First-principles data

Sn5CdTeSe5 in Cm was studied in DFT (r2SCAN), where its heat of formation equals -0.41 eV atom⁻¹.
A (100)-oriented surface of zirconium ruthenium germanide (Zr2RuGe2) in No. 127 (12.9 Å film) was studied in DFT (PBEsol), where its electronic DOS in a window of about ±0.2 eV centered on the Fermi energy equals 0.634 states/eV per atom.